Formula & Space group & Theory & Self-trapped hole level depth [eV] & Hole self-trapping energy [eV] \\
\hline
Nd3WO9B & P63 & r2SCAN & 2.05 & 0.734 \\
Ga2GeO5 & Cmcm & r2SCAN & 2.13 & 0.74 \\